Computed values

Crystal  Symmetry  System  Functional  Remark  Result
MgZn<sub>2</sub>S<sub>3</sub>  Cmc2<sub>1</sub>, no. 36  -  r²SCAN  signs depend on the cell's orientation  nonlinear optical coefficient d<sub>33</sub> -6.11 pm/V; nonlinear optical coefficient d<sub>32</sub> 2.68 pm/V; nonlinear optical coefficient d<sub>31</sub> 2.45 pm/V
SbAs<sub>3</sub>Se<sub>6</sub>  P2<sub>1</sub>/m, no. 11  hole transport  HSE06 + spin-orbit coupling  -  300 K Seebeck coefficient when doped to 1e+18 carriers per cubic centimeter 542 μV K⁻¹; 300 K Seebeck coefficient when doped to 1e+19 carriers per cubic centimeter 345 μV K⁻¹; 300 K Seebeck coefficient when doped to 1e+20 carriers per cubic centimeter 160 μV K⁻¹; 300 K Seebeck coefficient when doped to 1e+21 carriers per cubic centimeter 19 μV K⁻¹
Cs<sub>4</sub>U<sub>3</sub>Si<sub>4</sub>O<sub>17</sub>  Cm, no. 8  -  HSE06  -  clamped-ion dielectric permittivity ε(∞) 3.02; refraction index 1.74; birefringence 0.118; sub-bandgap reflectance 0.073; α<sub>el</sub> 48.3 Å³ per formula unit
SnTa2O6  C2/c  holes  HSE06 + spin-orbit coupling  -  600 K Seebeck coefficient when doped to 1e+18 carriers per cubic centimeter 638 μV K⁻¹; 600 K Seebeck coefficient when doped to 1e+19 carriers per cubic centimeter 440 μV K⁻¹; 600 K Seebeck coefficient when doped to 1e+20 carriers per cubic centimeter 245 μV K⁻¹; 600 K Seebeck coefficient when doped to 1e+21 carriers per cubic centimeter 79 μV K⁻¹
Cd<sub>2</sub>SnGeP<sub>4</sub>  I-4, no. 82  600 K  r²SCAN  -  median mean free path of heat-carrying phonons 130 nm; median group velocity v<sub>g</sub> of the heat carriers 2.4 km s⁻¹; median phonon lifetime (heat-carrying modes) 48 ps
ZnGeF6  R-3  -  r²SCAN  -  Zn phonon band center 186 cm^-1; Ge phonon band center 316 cm^-1; F phonon band center 336 cm^-1
barite-type barium fluoroberyllate  -  free carriers (electrons)  r2SCAN + spin-orbit coupling  -  maximum PF/τ at 300 K 3.1 ×10¹⁰ W/(m K² s); maximum PF/τ at 600 K 8.3 ×10¹⁰ W/(m K² s); maximum PF/τ at 900 K 14 ×10¹⁰ W/(m K² s)
huntite-type neodymium gallium borate  -  -  r²SCAN  -  elastic modulus c<sub>11</sub> 352 GPa; elastic modulus c<sub>12</sub> 216 GPa; elastic modulus c<sub>13</sub> 113 GPa; elastic modulus c<sub>33</sub> 233 GPa; elastic modulus c<sub>44</sub> 56.7 GPa; elastic modulus c<sub>14</sub> 18.7 GPa